Q: What does DFT-PBE give for GaBP2 (#156) (remark: doubtful)?
A: The mean electronic relative permittivity is 10.30 and the long-wavelength refractive index (mean over directions) is 3.209.

Q: What does HSE06@PBE give for zinc blende gallium nitride?
A: The theoretical band gap is 3.0 eV.
Measurements on it find a band gap of 3.24 eV (zincblende, 300 K, direct).